InBN2 (No. 59); HSE06@PBE; theoretical energy gap: 1.7 eV
Na2SeO3 (No. 150); DFT-LDA; theoretical energy gap: 3.9 eV